Ta_In in rhombohedral ZnInGaO₄ (No. 160) (ordered model, charge +2, no free-carrier scattering, 1e20 defects/cm³, 300 K, relaxation-time approximation) was studied in HSE06 (partly with r²SCAN force constants) + T-matrix and Boltzmann transport (remark: the same calculation in r2SCAN missed its lab check on dopants that give free carriers; the defect's scattering is probably a little low; the real, disordered material conducts heat much less well), where its MFP below which phonons contribute 50% of the lattice thermal conductivity equals 200 nm.